r2SCAN gives RhSc6Zn5 in Cmmm a shear modulus of 50.4 GPa, a Young's modulus of 127 GPa, a Poisson ratio of 0.27, a density of 5.35 g/cm³, a hydrostatic bulk modulus of 90.5 GPa and a universal anisotropy index of 0.80. r2SCAN gives Ge2Sb2Ti5 in Cmce a states at the Fermi level of 0.56 per eV per atom. r2SCAN predicts that GeMg2O4 in Imma has an electrons per atom (filled shells, Ge 4s) of 0.6, a band centre from the valence band top (filled shells, Ge 4s) of -6.91 eV, an electrons per atom (filled shells, Ge 4p) of 0.9, a band centre from the valence band top (filled shells, Ge 4p) of -4.02 eV, an electrons per atom (filled shells, O 2p) of 5.3 and a band centre from the valence band top (filled shells, O 2p) of -2.02 eV. r2SCAN gives ScZrGa in I4mm a mean Bader basin volume (Sc) of 13.2 Å³, a mean Bader basin volume (Zr) of 23.5 Å³ and a mean Bader basin volume (Ga) of 24.9 Å³.